First-principles data

crystal & method & remark & result \\
\hline
Si diffusion along the Σ11 (332)[1-10] symmetric tilt grain boundary in bcc Mo & r2SCAN meta-GGA & this method missed its lab check & energy of the substitutional Si above the most stable state of Si there 0.00 eV; energy of the pair of substitutional Si and a vacancy on Mo sites above the most stable state of Si there 1.26 eV; energy of the Si interstitial or interstitialcy above the most stable state of Si there 0.66 eV \\
Si diffusion along the Σ7 (21-30)[0001] symmetric tilt grain boundary in hcp Ru & DFT (PBEsol) & the same calculation in r2SCAN missed its lab check & energy of the substitutional Si above the most stable state of Si there 0.00 eV; energy of the pair of substitutional Si and a vacancy on Ru sites above the most stable state of Si there 0.82 eV; energy of the Si interstitial or interstitialcy above the most stable state of Si there 1.02 eV \\